DFT results

Formula  Symmetry  System  Method  Remark  Result
HCl-mediated Sn–O bond scission in aqueous Sn(CH<sub>3</sub>)(OH)<sub>2</sub>-OSn(OH)<sub>2</sub>CH<sub>3</sub> (a molecular model of a tin-oxo photoresist)  -  explicit solvation by 3 further H2O, 1 mol/L etchant with its constituents already together, a pathway other than the lowest identified, initiated by coordination of the new group to the metal  ωB97M-V/C-PCM//B3LYP-D4  this method missed its lab check; the vibrations don't confirm a saddle; the metal has fewer neighbors than in many solids, so may react far more easily than its film; the metal may hold too few waters; ωB97M-V's barriers on metals are below measured ones; forms with a further bridge, which can be much lower, were left out  Gibbs energy barrier at 25 °C (largest rise from the reactants or any minimum reached first) 25.6 kJ/mol
initially bare TiN(100), after 5.6 exchanges per nm² of N for O  -  one impact of a neutral 25 eV Ar atom, along the normal, targeting a point 0.1 Å from the highest Ti, on a line 0.10 Å from Ti 0.2 Å below the top and 1.94 Å from N at the top, slab at 0 K, depths under the host's highest atom (negative = above)  r²SCAN molecular dynamics  one trajectory, not a mean  kinetic energy of the projectile (at 44.9 fs) 2.12 eV; kinetic energy of the projectile (at 63.5 fs) 2.91 eV; kinetic energy of the projectile (at 81.6 fs) 3.08 eV; kinetic energy of the projectile (at 98.6 fs) 3.10 eV; kinetic energy of the projectile (at 114.1 fs) 3.08 eV; kinetic energy of the projectile (at 130.9 fs) 3.06 eV
aqueous equilibrium [Ce(H2O)8]³⁺ + C2F3O2⁻ ⇌ [Ce(C2F3O2)(H2O)8]²⁺  -  ligand, in any protonation state: trifluoroacetate  ωB97M-V/SMD//B3LYP-D4 with 12 explicit outer waters  this method missed its lab check; the method's mean absolute error on like measurements is 2.5 log units  log10 of the binding constant at 25 °C 4.7; standard Gibbs energy of reaction at 25 °C -26.6 kJ/mol
rutile germanium dioxide  P4<sub>2</sub>/mnm  Ge-site Rh, total spin moment of 2 μB in the +1 charge state and 1 μB in the 0 charge state  DFT-r2SCAN  such energies were too low in their lab check  vertical emission energy if radiative (electron capture at charge +1) 1.64 eV; vertical photoionization energy (hole release from charge +1) 0.86 eV
Sc in place of Zr at the 180° domain wall on (010) in polar orthorhombic (Pca21) ZrO2  -  with the tetragonal pattern reversed and the polar layers in register, which is locally Pbca, charge -1, defect at (0, 0, 0) of the non-polar parent's cell, one defect per 54 Å² of wall  r²SCAN+rVV10  -  shortest bond of Sc (at its best place at the wall) 2.07 Å; Bader charge of Sc (at its best place at the wall) 2.14 e; shortest bond of Sc (in its preferred domain) 2.06 Å; Bader charge of Sc (in its preferred domain) 2.13 e
gas-phase addition Mo((CH3)3CN)2Cl2 + HI → Mo((CH3)3CNH)((CH3)3CN)Cl2I  -  -  PBE0-D3(BJ)//ωB97X-D3(BJ)  not checked against measurements  reaction enthalpy at 298 K -85.0 kJ/mol
gas-phase dissociative ionization e⁻ + V(vinyl)4 → V(vinyl)3⁺ (rearranged) + C2H3 + 2 e⁻  -  -  PBE0-D3(BJ)//ωB97X-D3(BJ)  not checked against measurements  thermochemical threshold energy at 0 K 8.65 eV
α-quartz silica  -  complex of Si-site Zr and O-site S, total magnetic moment 1 μB for q = +3 and 0 μB for q = +2, metastable configuration at q = +3  DFT-r2SCAN  it has rearranged away from the named sites; an unsure charge correction; one charge would lose its carrier to a band; from an extrapolated curve; such barriers missed their lab check, and real ones can be far lower  Marcus capture barrier (hole capture at charge +2) 0.73 eV
CoSi<sub>2</sub> (cobalt disilicide)  Fm-3m  cleavage fracture on a (111) plane decorated with Sb_Si substitutional defects, C1 fluorite type, Sb density 2.05 nm⁻² (1/4 planar primitive cells), cell kept neutral, split between atomic planes 1.53 Å apart, Si as the outermost layer on each side  RPBE on rescaled r²SCAN geometries  not checked against measurements  change in the relaxed work of separation per Sb atom (its segregation energy from the crystal to the new surface, negative if it embrittles) -2.19 eV; relative change in the relaxed work of separation (from the pure crystal's) -26.6 %; relaxed work of separation (both faces together) 1.927 J/m²
alpha-alumina  -  complex of an Al vacancy and Al-site Zn, charge -1, spin 3/2, about C1 symmetry, nucleus: O with 4 Al at 1.86 to 2.07 Å, 4.86 Å from the atom with the most spin  r²SCAN on HSE06 geometries  the ground state is unsure; in a test radical the isotropic part was over 25% off the all-electron value  isotropic ¹⁷O hyperfine coupling a -12.8 MHz; axial ¹⁷O hyperfine coupling b (A∥ = a + 2b) -8.28 MHz
the reaction SiH3Cl* → SiH2Cl* + H* on Si-terminated IrSi(011) (axes b < a < c) precovered with 4.4 PF3 per nm²  -  1.57 nm² cell  r²SCAN+rVV10//rev-vdW-DF2  the same calculation in rev-vdW-DF2 missed its lab check on clean surfaces' barriers  activation barrier from the adsorbed reactant 0.05 eV; reverse activation barrier from the separately adsorbed products 1.08 eV; energy of the transition state less that on the clean surface, both relative to the gas 0.22 eV
InGaZnO4  P2/m  Li on Zn's site next to Zn on Ga's site, Ga and Zn ordered in rows, charge -1, spin 1/2, about C1 symmetry, nucleus: Zn with 4 O at 1.97 to 1.99 Å, 1.97 Å from the atom with the most spin  PBEsol on HSE06 geometries  -  quadrupole coupling eQVzz/h of ⁶⁷Zn -4.47 MHz; net spin on the atom (in its Voronoi cell) 0.013 electrons